With DFT (r2SCAN), we obtain for trigonal Ga2Au3 [#164] a heat of formation of -0.16 eV per atom. Calculations on ScNiAl2 [Cmcm] with DFT (LDA) yield a heat of formation of -0.69 eV per atom. Calculations on Ag2SrI4 [C2/m] with MS1 yield a heat of formation of -0.97 eV per atom. Calculations on tetragonal SnTiSr2O6 [#87] with hybrid DFT (HSE06) yield a heat of formation of -2.77 eV per atom. Calculations on orthorhombic InBiO3 [#33] with DFT (r2SCAN) yield a heat of formation of -1.54 eV per atom. With MS2, we obtain for tetragonal VLi2CsO4 [#121] a heat of formation of -2.24 eV per atom. With DFT (LDA), we obtain for YSc2Ni3 [P4/mmm] a heat of formation of -0.43 eV per atom. Calculations on tetragonal TaB2 [#141] with LAK yield a heat of formation of -0.62 eV per atom. When TaB2 (P6/mmm) is measured, the formation enthalpy is -0.723 eV/atom (298 K). With HSE06+D3(BJ), we obtain for monoclinic ScSb3SeTe5 [#6] a heat of formation of -0.50 eV per atom. Calculations on SrAu2 [Fd-3m] with PET-MAD-S 1.6 (machine-learned potential) yield a heat of formation of -0.60 eV per atom. With r2SCAN+D3(BJ), we obtain for monoclinic Cu4Na2K2TeSe3 [#8] a heat of formation of -0.72 eV per atom. With hybrid DFT (HSE06), we obtain for orthorhombic Pt2EuSrGe6 [#38] a heat of formation of -0.68 eV per atom. With BEEF-vdW, we obtain for triclinic Hf2S4Br3Cl [#1] a heat of formation of -1.34 eV per atom. Calculations on hexagonal NbTiGeC [#186] with r2SCAN+SOC yield a heat of formation of -0.77 eV per atom. Calculations on TlIn3F4 [I4mm] with rVV10 yield a heat of formation of -1.81 eV per atom. Calculations on rhombohedral Sb3GaAlN5 [#160] with hybrid DFT (HSE06) yield a heat of formation of 0.25 eV per atom. Calculations on cubic VPd [#221] with PET-OMat-S (machine-learned potential) yield a heat of formation of 0.03 eV per atom. Calculations on Al4N3Sb [Pmm2] with vdW-DF3-opt2 (remark: doubtful: it includes the strain energy of another functional's geometry) yield a heat of formation of -0.91 eV per atom. With PET-OMAD-S (machine-learned potential), we obtain for rhombohedral Al3GaAs3Sb [#160] a heat of formation of -0.31 eV per atom. With SCAN, we obtain for CsK2As [Fm-3m] a heat of formation of -0.42 eV per atom. With hybrid DFT (HSE06), we obtain for KGeO6I [P312] a heat of formation of -1.11 eV per atom. Calculations on rhombohedral HfSi3C4 [#160] with MACE-MPA-0 (machine-learned potential) yield a heat of formation of -0.07 eV per atom. Calculations on orthorhombic Nb3HfN4 [#47] with DFT (r2SCAN) yield a heat of formation of -1.37 eV per atom. With PET-OMAD-S (machine-learned potential), we obtain for rhombohedral IrNaS2 [#166] a heat of formation of -0.74 eV per atom. With DFT (r2SCAN), we obtain for A15 Cr3Si a heat of formation of -0.16 eV per atom. Experiment gives it a formation enthalpy of -33.7 kcal/mol, or -0.365 eV/atom (298 K). With hybrid DFT (HSE06), we obtain for rhombohedral AlIn3As4 [#160] a heat of formation of -0.41 eV per atom. With DFT (LDA), we obtain for trigonal Ga2Cu3Ag [#156] (remark: doubtful: it includes the strain energy of another functional's geometry) a heat of formation of 0.04 eV per atom. Calculations on monoclinic Ru2Nb2CN3 [#10] with DFT (PBEsol) yield a heat of formation of -0.32 eV per atom. With r2SCAN+D3(BJ), we obtain for monoclinic ScGaLi2O4 [#10] a heat of formation of -2.72 eV per atom. With DFT (PBEsol), we obtain for Sn5SeTe4 [C2/m] a heat of formation of -0.32 eV per atom. Calculations on CaYZn4 [Immm] with hybrid DFT (HSE06) yield a heat of formation of -0.33 eV per atom. Calculations on rhombohedral W2CGe [#160] with SevenNet-0 (machine-learned potential) yield a heat of formation of -0.04 eV per atom.